## quartz (SiO2) (P3221), nearest-neighbor Al_Si–V_O pair, net magnetization 0 μB (q = +1), 1 μB (q = 0), metastable geometry for q = +1
r2SCAN results
remark: it has rearranged away from the named sites; one charge is never the lowest (negative U); the carrier changes its orbital on the way; one vibration describes it poorly; such barriers missed their lab check, and real ones can be far lower
classical barrier for hole capture at charge state 0 (configuration-coordinate diagram): 0.00 eV
Marcus barrier height for hole trapping at the defect with charge 0: 0.00 eV

## initially bare amorphous HfO2, then modified (added HF: 10.0 per nm²), recoil ejection of H from the surface, kick along the outward normal to the H atom, which has 1 H-F bond to the surface and lies 2.12 Å below the highest atom, 1.19 nm² cell at 0 K
r2SCAN molecular dynamics results
remark: not checked against measurements; a weaker kick sends it skimming sideways, and might free it in the end; a learned potential made the glass
threshold recoil energy: 7.51 eV
recoil threshold in units of the frozen-atom removal energy: 1.25

## zinc-blende GaP (F-43m), nearest-neighbor Te_P–H_i pair, charge 0, C3v symmetry, local vibrational mode: the 2nd highest of 2, a bend or wag of H across its bond to Ga, 2-fold degenerate
PBEsol at r2SCAN's lattice results
remark: the cell may be too small
harmonic mode frequency ω (64-site supercell, Brillouin zone sampled at one point): 806 cm-1

## (0001)-oriented β-Si3N4 with 6.0 NH2 and 6.0 NH surface species per nm², band of the bend of NH bonded to two Si (the 3rd highest in wavenumber of 4 such; one mode per cell) at the reacting site after the step N-H* + SiCl4 → N-SiCl3* + HCl, computational cell 1.5 nm² in area
PBEsol results
remark: not checked against measurements; the product may have lower forms
out-of-plane IR intensity per cell: 7.7 km/mol

## amorphous InGaZnO4 with 6.9 OH/nm², band of the O-H stretch of OH bonded to Ga (one mode per cell) at the reacting site before the step O-SnMe3* + H2O → O-SnMe2(OH)* + CH4 (earlier: SnMe4 binds at O-H and loses Me as CH4), computational cell 1.2 nm² in area
PBEsol results
remark: one small patch, and a learned potential made the glass
average length of the stretching bonds: 0.971 Å

## HfO2:(Si,Sn) in the polar Pca2₁ phase, on 3.12% and 3.12% of cation sites respectively, zero stress, single Hf30SiSnO64 SQS cell, homogeneous polarization switching with polar and spacer layers interchanged
r2SCAN results
remark: not checked against measurements
energy of the polarization-reversed state with respect to the starting state, for a fixed dopant arrangement: 1.7 meV per formula unit
½ΔP on switching, c-axis component: 44.5 μC cm⁻²

## the reaction Rh(MeCp)(chd)* + O* → Rh(cyclo[CH2CHCHCHCHCH])(MeCp)* + OH* on Rh(111) precovered with 7.6 O per nm², 1.57 nm² cell, chd: 1,3-cyclohexadiene
optB88-vdW//rev-vdW-DF2 results
remark: the same calculation in rev-vdW-DF2 missed its lab check on clean surfaces' barriers; includes a transfer of charge that depends on the cell, and is probably overstated; the layer has a lower arrangement that the search missed; the layer rearranges into a higher form than its reference, and a lower one may exist; the search may have missed a lower arrangement of the layer
Ea relative to separately adsorbed reactants: 0.65 eV

## bixbyite In2O3 (Ia-3), nearest-neighbor V_In–F_i pair, on In bonded to 6 O at 2.19 Å on average, magnetization 2 μB per cell at charge 0 and 1 μB per cell at charge -1
DD-r2SCAN results
remark: the same atoms are lower as another defect; one charge is never the lowest (negative U); the host also self-traps holes; such values missed their lab check
full width at half maximum of the emission band at 0 K for hole capture at charge -1: 0.47 eV